Relaxed structures from a DFT study of interstitial Be at the In core of the 30° Shockley partial in InP (F-43m)

They can include metastable forms and reference structures, such as a clean host or a free molecule. Learned potentials proposed many of the starting structures, and made any amorphous part.

The defect in the dipole's cell (BeIn288P288, charge +1, net moment 1 μB), relaxed in r2SCAN:
577
Lattice="22.3452 -20.4671 0.9988 21.172 20.4671 -0.9253 0 0 16.707" pbc="T T T"
P 13.004 9.8 -0.408
In 27.544 7.219 -0.264
P 27.513 9.774 -0.258
In 15.436 10.629 -0.271
In 29.907 10.641 -0.342
P 17.892 6.388 -0.23
P 25.138 6.376 -0.204
In 20.31 7.228 -0.197
P 20.284 9.783 -0.203
In 22.696 10.63 -0.202
P 15.472 13.192 -0.239
P 22.7 13.186 -0.156
In 17.897 14.04 -0.159
In 25.106 14.036 -0.195
P 17.973 16.6 -0.062
P 25.131 16.592 -0.109
In 15.854 0.444 0.026
In 20.397 17.47 -0.048
P 13.517 -0.479 0.136
In 13.547 -3.034 0.291
P 33.124 -3.724 0.446
In 11.177 -6.568 0.485
In 32.98 -6.325 0.487
P 11.226 -4.052 0.495
P 8.737 -7.285 0.622
In 6.348 -3.004 0.741
P 6.392 -0.441 0.873
In 35.558 -3.09 1.024
In 4.06 0.474 0.997
P 42.958 -0.437 1.105
In 40.567 0.43 1.172
P 4.407 3.009 1.247
P 35.657 -0.469 1.334
In 6.858 3.84 1.304
P 6.921 6.398 1.416
In 35.94 3.899 1.524
P 9.973 -0.637 1.631
P 35.974 6.444 1.56
In 9.358 7.216 1.61
P 11.888 2.925 1.714
P 33.537 3.125 1.681
In 31.145 7.28 1.694
P 31.132 9.825 1.727
In 11.8 10.668 1.672
In 14.297 3.83 1.837
P 14.24 6.388 1.76
P 28.766 6.368 1.808
In 16.666 7.228 1.849
P 16.653 9.786 1.829
In 26.31 10.628 1.837
P 31.321 -0.479 1.881
P 19.177 2.977 1.944
P 26.421 2.97 1.935
In 28.823 3.806 1.851
P 21.52 6.379 1.898
In 23.93 7.227 1.885
P 23.902 9.782 1.883
In 19.073 10.631 1.885
P 19.095 13.191 1.933
P 26.305 13.183 1.879
In 21.509 14.046 1.943
In 26.55 0.419 2.05
In 21.588 3.824 1.956
P 21.57 16.605 2.04
In 23.981 17.47 2.006
P 24.162 -0.446 2.087
In 12.241 0.413 2.139
In 19.339 0.428 2.12
P 21.947 -3.834 2.244
In 24.368 -2.996 2.235
P 16.94 -0.426 2.177
P 19.527 -17.48 2.301
In 21.938 -16.614 2.253
P 22.007 -14.057 2.335
In 24.424 -13.204 2.339
In 22.002 -6.389 2.328
P 29.27 -3.826 2.313
In 17.1 -2.979 2.292
In 17.207 -13.186 2.399
P 17.206 -10.634 2.425
P 24.45 -10.645 2.367
In 19.615 -9.789 2.372
In 26.872 -9.798 2.41
P 19.589 -7.234 2.352
P 26.869 -7.238 2.371
In 14.752 -6.404 2.445
In 29.293 -6.387 2.44
P 14.708 -3.848 2.405
In 31.713 -3.001 2.423
In 33.547 0.69 2.423
In 9.962 -3.102 2.478
P 31.728 -10.672 2.55
In 12.375 -9.821 2.565
P 12.357 -7.272 2.608
P 34.18 -7.222 2.619
In 7.533 -6.435 2.719
P 7.558 -3.884 2.78
In 7.822 0.433 2.804
In 36.626 -6.453 2.868
P 36.77 -3.9 3.073
In 39.183 -3.014 3.068
P 2.974 -0.436 3.104
In 0.587 0.439 3.167
P 39.392 -0.46 3.257
In 37.02 0.399 3.403
P 8.131 2.933 3.376
P 37.107 2.975 3.583
In 10.588 3.73 3.741
P 10.58 6.315 3.722
In 34.778 7.275 3.665
In 32.381 3.994 3.79
P 32.348 6.516 3.789
In 12.998 7.211 3.835
P 13.007 9.784 3.782
In 29.926 10.655 3.827
P 30.043 2.962 3.929
In 27.556 7.23 3.897
P 27.526 9.786 3.911
In 15.438 10.615 3.92
In 30.129 0.389 4.038
P 15.519 2.975 3.964
P 22.811 2.97 4.047
In 17.946 3.819 4.018
In 25.21 3.827 4.016
P 17.883 6.376 3.95
P 25.15 6.381 3.966
In 20.302 7.225 3.982
P 20.283 9.783 3.975
In 22.697 10.636 3.975
P 15.474 13.174 3.971
P 22.714 13.196 4.022
In 17.895 14.031 4.032
In 25.124 14.054 3.982
P 25.189 16.616 4.069
P 27.743 -0.456 4.151
P 20.575 -0.438 4.192
In 15.653 0.429 4.227
In 22.965 0.419 4.166
P 17.983 16.589 4.165
In 20.394 17.462 4.153
P 23.129 -17.471 4.34
In 25.551 -16.608 4.343
In 20.727 -2.99 4.326
In 18.333 -16.618 4.404
P 25.629 -14.051 4.432
In 20.803 -13.202 4.43
P 23.213 -7.239 4.426
In 18.38 -6.392 4.443
In 25.634 -6.401 4.447
P 18.323 -3.838 4.369
P 25.577 -3.844 4.353
In 27.998 -3.001 4.375
P 13.215 -0.434 4.364
P 18.393 -14.058 4.475
In 28.054 -13.205 4.497
P 20.816 -10.644 4.46
P 28.093 -10.642 4.511
In 16.005 -9.795 4.525
In 23.232 -9.796 4.451
P 15.977 -7.245 4.516
In 13.474 -2.985 4.472
P 13.604 -10.652 4.622
In 30.521 -9.793 4.622
P 30.538 -7.218 4.555
P 33.008 -3.742 4.597
In 11.115 -6.36 4.67
In 32.962 -6.329 4.677
P 11.057 -3.769 4.688
P 8.734 -7.26 4.796
In 6.433 -2.997 4.911
P 6.735 -0.437 4.998
In 35.462 -2.989 5.086
In 4.29 0.43 5.141
In 33.585 0.651 5.241
P 42.895 -0.444 5.303
In 40.514 0.435 5.391
P 4.442 2.985 5.415
P 35.83 -0.473 5.501
In 6.881 3.82 5.463
P 6.931 6.382 5.581
In 35.96 3.907 5.686
P 35.979 6.45 5.743
In 9.362 7.209 5.782
In 11.795 10.67 5.849
P 11.836 2.89 5.921
P 33.565 3.116 5.858
P 14.224 6.365 5.95
In 31.138 7.3 5.894
P 31.129 9.84 5.91
In 14.267 3.8 6.03
In 28.808 3.832 5.997
P 28.758 6.388 5.982
In 16.655 7.211 6.031
P 16.651 9.771 6.017
In 26.31 10.62 6.008
P 31.44 -0.407 6.138
P 19.184 2.975 6.115
P 26.416 2.97 6.104
In 21.594 3.823 6.126
P 21.524 6.377 6.07
In 23.933 7.224 6.054
P 23.902 9.778 6.056
In 19.072 10.623 6.066
P 19.097 13.182 6.117
P 26.301 13.174 6.059
In 21.512 14.043 6.12
In 26.538 0.418 6.228
P 21.58 16.601 6.226
In 23.989 17.478 6.174
P 16.96 -0.436 6.271
P 24.149 -0.445 6.272
In 19.353 0.425 6.251
In 21.929 -16.611 6.436
P 21.927 -3.838 6.432
In 17.102 -2.988 6.444
In 24.338 -2.995 6.424
P 19.518 -17.476 6.485
P 22.002 -14.054 6.514
In 24.417 -13.196 6.518
P 24.447 -10.639 6.544
P 19.583 -7.234 6.537
In 21.995 -6.393 6.51
P 14.71 -3.856 6.53
P 29.254 -3.817 6.503
In 17.212 -13.184 6.577
P 17.205 -10.632 6.611
In 19.614 -9.789 6.554
In 26.869 -9.796 6.59
P 26.866 -7.235 6.55
In 14.759 -6.41 6.603
In 29.289 -6.382 6.621
In 31.674 -2.931 6.601
In 12.098 0.405 6.56
P 31.728 -10.682 6.73
In 12.376 -9.822 6.702
P 12.361 -7.275 6.698
P 34.164 -7.221 6.798
In 7.529 -6.452 6.906
In 9.927 -3.102 6.917
In 36.598 -6.413 7.043
P 7.529 -3.905 7
P 36.655 -3.852 7.185
In 39.095 -2.999 7.24
P 3.005 -0.426 7.198
In 7.679 0.45 7.232
In 0.611 0.438 7.294
P 39.311 -0.443 7.47
In 36.931 0.463 7.619
P 8.088 2.969 7.58
P 9.929 -0.628 7.742
P 37.101 3.012 7.768
In 34.764 7.288 7.843
In 10.558 3.749 7.939
In 32.354 3.917 7.947
P 10.573 6.329 7.904
P 32.354 6.463 7.958
In 12.991 7.229 8.016
P 12.997 9.806 7.968
In 29.909 10.644 8.01
P 15.551 2.977 8.137
P 29.992 3.011 8.103
P 17.895 6.384 8.127
P 25.139 6.376 8.143
In 27.543 7.224 8.078
P 27.514 9.777 8.09
In 15.43 10.633 8.094
P 15.458 13.197 8.138
In 30.144 0.469 8.157
P 22.803 2.968 8.224
In 17.964 3.834 8.189
In 25.205 3.823 8.189
In 20.313 7.225 8.157
P 20.288 9.779 8.153
In 22.7 10.627 8.152
P 22.705 13.183 8.2
In 17.885 14.042 8.204
In 25.11 14.033 8.159
P 27.766 -0.435 8.309
In 22.926 0.415 8.343
P 17.944 16.601 8.323
P 25.138 16.589 8.25
In 20.375 17.469 8.323
P 20.525 -0.434 8.373
In 15.854 0.443 8.379
P 23.137 -17.473 8.51
In 25.561 -16.612 8.504
P 25.567 -3.838 8.529
In 20.699 -2.985 8.507
P 13.518 -0.479 8.488
In 18.337 -16.613 8.591
P 25.631 -14.055 8.599
In 20.803 -13.202 8.611
P 20.819 -10.645 8.638
In 23.232 -9.797 8.631
P 23.212 -7.24 8.603
In 18.365 -6.389 8.623
In 25.629 -6.395 8.624
P 18.293 -3.832 8.55
In 13.55 -3.034 8.643
In 27.982 -2.983 8.555
P 18.394 -14.056 8.656
In 28.059 -13.22 8.665
P 28.089 -10.654 8.685
In 15.988 -9.791 8.704
P 15.956 -7.236 8.698
P 30.525 -7.226 8.733
P 13.576 -10.626 8.801
In 30.514 -9.8 8.799
In 11.179 -6.567 8.838
P 11.228 -4.051 8.848
P 32.966 -3.743 8.756
In 32.944 -6.327 8.855
P 8.739 -7.283 8.975
In 6.352 -3.005 9.097
In 35.404 -2.955 9.25
P 6.394 -0.442 9.23
In 4.062 0.472 9.355
P 42.949 -0.439 9.467
In 40.554 0.423 9.542
P 35.628 -0.412 9.645
P 4.407 3.007 9.604
In 6.859 3.839 9.66
P 6.921 6.396 9.773
In 35.936 3.894 9.878
P 35.969 6.44 9.914
P 9.975 -0.637 9.985
P 33.523 3.136 10.039
In 9.359 7.212 9.967
In 11.782 10.703 10.036
P 11.889 2.925 10.068
P 14.242 6.388 10.116
In 31.142 7.292 10.052
P 31.131 9.835 10.084
In 14.299 3.83 10.192
In 28.798 3.848 10.202
P 28.755 6.4 10.164
In 16.668 7.228 10.204
In 23.933 7.224 10.236
P 16.656 9.786 10.185
P 23.906 9.779 10.236
In 19.076 10.63 10.239
In 26.313 10.626 10.19
P 26.309 13.181 10.232
P 31.252 -0.466 10.27
P 19.179 2.974 10.297
P 26.41 2.976 10.283
In 21.59 3.821 10.306
P 21.524 6.375 10.251
P 19.096 13.189 10.286
In 21.51 14.043 10.297
P 24.146 -0.444 10.432
In 26.531 0.424 10.374
P 21.569 16.601 10.396
In 23.98 17.47 10.36
P 16.941 -0.427 10.529
In 12.243 0.413 10.493
In 19.341 0.425 10.472
In 33.488 0.654 10.543
In 21.934 -16.618 10.612
P 21.92 -3.839 10.602
In 17.102 -2.98 10.646
In 24.329 -2.994 10.598
P 19.524 -17.485 10.663
P 22.003 -14.061 10.691
In 24.42 -13.209 10.694
P 24.443 -10.65 10.722
In 19.611 -9.793 10.728
P 19.583 -7.238 10.707
P 26.848 -7.245 10.726
In 21.995 -6.394 10.685
P 29.212 -3.83 10.676
In 17.203 -13.19 10.754
P 17.202 -10.638 10.78
In 26.863 -9.805 10.763
In 14.754 -6.403 10.8
In 29.265 -6.389 10.792
P 14.709 -3.847 10.759
In 9.966 -3.102 10.832
In 31.639 -2.971 10.782
P 31.725 -10.678 10.91
In 12.377 -9.818 10.922
P 12.358 -7.269 10.964
P 34.132 -7.177 11
In 7.536 -6.436 11.073
P 7.564 -3.885 11.134
In 36.577 -6.398 11.212
In 7.826 0.433 11.158
P 36.592 -3.835 11.36
In 39.061 -3.014 11.417
P 2.97 -0.437 11.46
In 0.582 0.438 11.524
P 39.342 -0.462 11.613
In 36.956 0.376 11.733
P 8.134 2.934 11.731
P 37.09 2.955 11.935
In 34.775 7.268 12.022
In 10.591 3.731 12.096
P 10.583 6.316 12.078
P 32.343 6.515 12.144
P 13.005 9.796 12.128
In 32.366 3.993 12.152
In 12.998 7.221 12.185
In 29.926 10.657 12.186
In 30.023 0.447 12.309
P 15.522 2.972 12.317
P 30.011 3.002 12.282
P 17.887 6.374 12.302
P 25.147 6.383 12.322
In 20.305 7.222 12.335
In 27.55 7.24 12.262
P 20.288 9.78 12.327
P 27.525 9.793 12.27
In 15.432 10.636 12.262
In 22.701 10.633 12.328
P 15.459 13.199 12.295
In 25.127 14.051 12.335
P 22.807 2.97 12.402
In 17.949 3.817 12.371
In 25.203 3.829 12.369
P 22.718 13.192 12.373
In 17.884 14.037 12.375
P 25.193 16.614 12.419
P 27.678 -0.456 12.497
P 20.571 -0.44 12.547
In 22.959 0.419 12.52
P 17.945 16.595 12.483
In 20.366 17.465 12.489
In 15.656 0.427 12.582
P 23.129 -17.472 12.696
In 25.551 -16.607 12.698
P 18.318 -3.841 12.728
P 25.545 -3.846 12.707
In 20.719 -2.991 12.691
In 27.956 -3.003 12.741
P 13.218 -0.434 12.718
In 18.315 -16.627 12.76
P 18.385 -14.067 12.83
P 25.627 -14.051 12.787
In 20.796 -13.207 12.785
P 20.813 -10.648 12.815
In 23.228 -9.799 12.808
P 23.209 -7.242 12.783
In 18.378 -6.395 12.799
In 25.628 -6.401 12.809
In 13.476 -2.985 12.827
In 28.051 -13.203 12.852
P 28.088 -10.64 12.864
In 16.002 -9.799 12.88
P 15.975 -7.249 12.871
P 30.518 -7.222 12.896
P 13.603 -10.658 12.977
In 30.514 -9.793 12.976
In 11.116 -6.359 13.026
In 32.893 -6.233 13.045
P 11.06 -3.768 13.043
P 32.787 -3.631 13.066
P 8.735 -7.258 13.153
In 6.436 -2.997 13.263
In 35.329 -2.974 13.449
P 6.737 -0.437 13.351
In 33.483 0.62 13.386
In 4.292 0.432 13.493
P 42.875 -0.442 13.653
In 40.489 0.432 13.733
P 4.445 2.987 13.768
In 6.883 3.824 13.816
P 35.753 -0.463 13.867
P 6.933 6.387 13.934
In 35.925 3.865 14.038
P 35.965 6.417 14.097
In 9.364 7.216 14.135
P 33.528 3.051 14.2
In 11.793 10.691 14.19
Be 31.245 -2.761 14.281
P 11.838 2.89 14.275
P 14.227 6.365 14.295
P 28.754 6.392 14.344
In 31.138 7.293 14.254
P 31.129 9.835 14.267
P 31.305 -0.584 14.378
In 14.269 3.799 14.38
In 28.794 3.837 14.367
P 21.524 6.377 14.427
In 16.656 7.216 14.377
In 23.933 7.223 14.412
P 16.651 9.777 14.355
P 23.902 9.778 14.413
In 19.072 10.625 14.412
In 26.309 10.621 14.368
P 26.3 13.175 14.415
P 19.185 2.975 14.471
P 26.403 2.977 14.463
In 21.594 3.823 14.484
P 19.098 13.185 14.456
In 21.512 14.044 14.466
In 23.987 17.479 14.516
P 16.962 -0.437 14.627
P 24.131 -0.449 14.632
In 19.355 0.425 14.61
In 26.509 0.427 14.58
P 21.577 16.603 14.554
P 19.511 -17.478 14.837
In 21.924 -16.608 14.788
P 21.927 -3.84 14.794
P 29.386 -3.72 14.781
In 17.101 -2.989 14.803
In 24.341 -2.999 14.794
P 22.005 -14.05 14.867
In 17.197 -13.199 14.931
In 24.421 -13.185 14.872
P 24.46 -10.625 14.897
In 19.608 -9.796 14.909
In 26.884 -9.766 14.943
P 19.581 -7.24 14.893
P 26.902 -7.198 14.903
In 21.993 -6.396 14.868
In 29.327 -6.297 14.948
P 14.709 -3.857 14.886
In 12.099 0.405 14.914
P 17.199 -10.645 14.965
In 14.758 -6.412 14.958
P 31.73 -10.674 15.081
In 12.375 -9.826 15.057
P 12.36 -7.278 15.053
P 34.162 -7.196 15.117
In 7.528 -6.451 15.261
In 9.927 -3.101 15.271
In 36.601 -6.398 15.379
P 7.528 -3.904 15.354
P 36.646 -3.84 15.512
P 3.003 -0.425 15.546
In 39.088 -3.002 15.573
In 0.609 0.441 15.636
In 7.679 0.451 15.584
P 39.299 -0.446 15.82
P 8.089 2.97 15.932
In 36.913 0.44 15.984
P 9.929 -0.627 16.095
P 37.089 2.996 16.122
In 34.76 7.275 16.194
In 33.295 -1.121 16.279
In 10.559 3.751 16.291
In 32.354 3.883 16.297
P 10.574 6.33 16.255
P 32.354 6.435 16.31
P 29.998 2.959 16.44
In 12.994 7.224 16.36
In 30.096 0.405 16.47
P 15.55 2.978 16.49
In 17.963 3.837 16.542
P 22.803 2.968 16.584
In 25.204 3.823 16.555
P 20.527 -0.434 16.734
P 27.728 -0.447 16.663
In 22.928 0.416 16.709
P 23.139 -17.47 16.859
In 18.324 -16.618 16.939
In 25.562 -16.606 16.854
P 18.295 -3.833 16.907
P 25.628 -3.832 16.873
In 20.702 -2.986 16.867
In 28.066 -2.98 16.857
P 18.391 -14.06 17.008
P 25.635 -14.048 16.951
In 20.801 -13.202 16.963
In 28.064 -13.208 17.016
P 20.823 -10.644 16.991
P 28.1 -10.639 17.036
In 23.238 -9.792 16.983
P 23.226 -7.234 16.956
In 18.363 -6.39 16.977
In 25.646 -6.389 16.974
In 15.985 -9.796 17.057
In 30.523 -9.773 17.145
P 15.955 -7.24 17.052
P 30.544 -7.19 17.07
P 13.574 -10.636 17.153
